First-principles data

Ge2Ta, thin film exposing the (0001) face, ca. 9 Å thick | GGA-PBEsol | workfunction 4.4 eV
PtNiAl3 in P3m1, (11-20) surface, 4.1 Å film | GGA-PBE | workfunction 4.7 eV